At the rev-vdW-DF2 level, the band of the O-H stretch of weakly hydrogen-bonded OH bonded to Si (the higher in wavenumber of 2 such; 3 modes per cell) at the reacting site before the step O-H* + Hf(OiPr)4 → O-Hf(OiPr)3* + iPrOH on alpha-cristobalite SiO2 (101) surface carrying 4.9 × 10¹⁴ single silanols/cm² (cell area 1.6 nm²) (remark: not checked against measurements) shows an IR intensity per cell with the field normal to the surface of 7.8 km/mol.